Calculated properties

Within LAK + Landauer transport, the bcc Mo(110) / 3 atomic planes of N-terminated rock-salt TiN(111) / bcc Mo(110) junction (listed from the bottom up, matched at 10:9:10 surface cells, strained by up to 0.9%, close-packed rows parallel) (remark: the same calculation in r2SCAN missed its lab check on sharp joins of pure metals; an idealized interface) is found to have an area-normalized resistance of 2.44 fΩ m², a mean electron reflectivity of 72.9 % and a Landauer conductance per unit area of 0.2991 ×10¹⁵ S/m².
Within PBEsol, moly disilicide (MoSi₂) (space group I4/mmm, #139) (C11b-type, sheared along [100] on the (001) plane, remaining stresses relaxed to zero) (remark: not checked against measurements) is found to have a shear strain (engineering) at peak stress of 24.5 %.
The reaction O(surface) + 2 HCl(g) → 2 Cl(surface) + H2O(g) on initially bare a-HfO₂ after replacement of 5.0 O/nm² with Cl (2 Cl per O replaced) (surface area of 1.20 nm² per cell) was studied in RPBE//r2SCAN+rVV10 (remark: not checked against measurements; a rebuilt layer, which a real surface needn't reach; one patch of a glass that a learned potential made), where its cumulative average reaction energy up to this coverage, starting from zero equals -0.67 eV and its average reaction energy from 2.5 per nm² to this coverage equals -0.01 eV.
Within HSE06, interstitial Ru in CaF2 (space group Fm-3m) (remark: a lower state may be missing; less sure for a partly filled d or f shell; the carriers may be the host's own; a charge may not be stable; the host's gap may be too narrow; this method missed its lab check) is found to have a (4+/3+) level relative to the valence band maximum of 1.23 eV and a (4+/3+) level's depth below the conduction band minimum of 8.22 eV.
the (30-34) symmetric tilt grain boundary about the [1-210] axis in hcp Os was studied in PBEsol + Landauer transport (remark: the same calculation in r2SCAN missed its lab check), where its area-normalized resistance equals 0.604 fΩ m², its mean electron reflectivity equals 45.8 % and its Landauer conductance per unit area equals 0.7580 ×10¹⁵ S/m².
Within r2SCAN, oxygen vacancy near the a-HfO₂/a-InGaZnO₄ interface (6.7 Å into the amorphous InGaZnO4 from interface 2, total charge 0, reaction: the O vacancy + H2 → 2 H on its cations) (remark: one path at one site in one model; may include a change elsewhere in the stack; the reactants have a lower arrangement; not checked against measurements) is found to have an E_IS − E(site⁰) − E(H₂, gas) of 0.70 eV.
B at the Ir(111)/β-Si₃N₄(0001) coincidence interface (1 solute per 1.60 nm², 25:3 surface unit cell match, twist angle 30°, Si₃N₄ strain 3.2% and 3.2%) was studied in PBEsol (remark: the same calculation in r2SCAN missed its lab check; an idealized interface, with no sites tried inside the Si3N4; the fracture surfaces are metastable), where its ΔW_sep per solute atom (Rice-Wang), solute on the Ir fracture surface, negative for embrittlement equals 1.29 eV.
Within r2SCAN+rVV10//rev-vdW-DF2, the reaction Al(CH3)2* + MoF6* → Al(CH3)2F* + MoF5* on Mo(111) (remark: the same calculation in rev-vdW-DF2 missed its lab check; a lower minimum lies just before the saddle; the top lies below the separated reactants or products) is found to have an activation barrier with respect to the separately adsorbed reactants of -1.29 eV.
Within r2SCAN+rVV10, the reaction SiH3CH3(g) → SiH2CH3* + H* (dissociative adsorption) at the two atoms of one dimer (bare Ge and bare Ge) on otherwise H-terminated Si(001)-(2×1) (A = 2.36 nm² per surface cell) is found to have a zero-point energy correction to the activation energy from the adsorbed state of -0.04 eV, a ΔZPE of the transition state relative to the separated reactants of -0.01 eV, a ZPE correction to the adsorption energy of the unreacted adsorbed state of 0.02 eV and a ZPE correction to the reaction energy, separated reactants → product of 0.03 eV.
Within ωB97M-V//ωB97X-D3(BJ), gaseous NbCl4(SMe) (name: tetrachloro(methanethiolato)niobium) is found to have a Nb 4d weight in the excess-electron MO of the relaxed anion of 70 %, a Cl 3p weight in the excess-electron MO of the relaxed anion of 21 %, a fraction of the relaxed anion's excess-electron orbital outside the occupied free-atom shells of 6 % and an rms radius of the anion orbital holding the extra electron after geometry relaxation of 1.7 Å.
the Si–N bond-breaking reaction between HF₂⁻ and SiF₂-NH in the Si3N4 model ring SiF₂NH(SiH₂NH)₂ under aqueous conditions (microsolvated by 3 extra waters, 1 mol/L etchant, associative route) was studied in LC-ωPBE-D3(BJ)/SMD//B3LYP-D4 (remark: this method missed its lab check; ωB97M-V's Si-N barriers are far below those from measured etch rates), where its Δ‡G at 25 °C (greatest increase from the reactants or any preceding local minimum) equals 66.9 kJ mol⁻¹ and its lg(k/s⁻¹) per bond from Eyring theory at 25 °C and c(etchant) = 1 mol/L equals 1.1.
The C-H pair (C_Si–Hᵢ) in 4H-carborundum (space group P6₃mc, #186) (4H polytype, charge -1, Cs symmetry, local vibrational mode: the 3rd highest of 3, a bend or wag of H across its bond to C) was studied in r2SCAN, where its harmonic frequency equals 1357 1/cm, its wavenumber ν̃ in the harmonic approximation for ²H on the defect's H site equals 1013 1/cm, its harmonic vibrational wavenumber after ¹²C → ¹³C isotopic substitution of the defect's C equals 1356 1/cm and its wavenumber ν̃ in the harmonic approximation (C-13 replacing one C-12 atom 1.63 Å away from the defect's C) equals 1355 1/cm.
TaN, amorphous phase (non-spin-polarized, neighbour cutoff = sum of covalent radii + 0.45 Å) was studied in r2SCAN (remark: a learned potential made the glass), where its mean number of Ta nearest neighbours per N atom equals 4.90, its mean number of N nearest neighbours per Ta atom equals 4.90 and its mean number of Ta neighbours of Ta equals 10.20.
Within rev-vdW-DF2 on r2SCAN+rVV10 geometries, single indium atom on free-standing graphene with a four-atom vacancy centred on one C with its three neighbours, its 6 edge atoms each bonded to one H (remark: the same calculation in r2SCAN+rVV10 missed its lab check) is found to have a binding energy at the most stable site, relative to the free atom (positive = bound) of 1.73 eV, an energy of the transition state for crossing the sheet, with the free atom as zero of 0.54 eV, an energy at the most stable site relative to an adatom on the pristine sheet of -0.79 eV and an energy at the through-sheet saddle point with respect to an adatom on the defect-free sheet of 1.48 eV.
Within ωB97M-V//ωB97X-D3(BJ), dissociative electron attachment to gas-phase InCl₂(OH₂) yielding Cl⁻ and InCl(OH₂) (remark: not checked against measurements) is found to have a thermochemical onset at 0 K of -1.45 eV.
An O atom (bonded to 2 In and 2 Zn; 2.62 Å from the defect) at an O vacancy (charge +2; the missing O was bonded to 1 In and 4 Zn; nearest metals Zn at 2.0 Å, Zn at 2.0 Å, In at 2.3 Å, Zn at 2.8 Å and Zn at 2.9 Å) in amorphous InZnO_x (In/Zn = 1/3) was studied in HSE06 on r2SCAN geometries (remark: such values missed their lab check; a learned potential made the glass; the sign means little, as η is near 1), where its C_Q(¹⁷O) equals 2.19 MHz.